DFT results

[DFT-r2SCAN] Al1 Au2 Ir2 Mn1 in P4mm, no. 99: E_form = -0.39 eV/atom
[DFT-r2SCAN] Gd4 Mn3 O12 in P1̄, no. 2: E_form = -2.93 eV/atom
[r2SCANh] Li1 Mg2 Mn1 N4 in Pmn2₁, no. 31, no spin: E_form = -0.39 eV/atom
[DFT-r2SCAN] La1 Ru3 Ta2 in R3m, no. 160: E_form = -0.07 eV/atom
[r2SCAN+rVV10] Rb4NaVWO4F8 in Pmm2, no spin: E_form = -2.92 eV/atom
[r2SCAN+rVV10] Cs1 F5 Si1 in R3m, no. 160: E_form = -3.41 eV/atom
[HSE06+D3] RhSbS3 in Pnma: E_form = -0.57 eV/atom
[DFT-r2SCAN] H2 N6 Ti5 in R3̄m, no. 166: E_form = -1.52 eV/atom
[DFT-r2SCAN] La4 O13 Si4 in P1̄, no. 2: E_form = -3.38 eV/atom
[SCAN] SrLaAlGeO6 in R3: E_form = -3.07 eV/atom
[DFT-r2SCAN] Ga1 Te1 Y1 in P3̄m1, no. 164: E_form = -1.01 eV/atom
[DFT-r2SCAN] Ga2 Ni1 Rh1 in Fm3̄m, no. 225: E_form = -0.48 eV/atom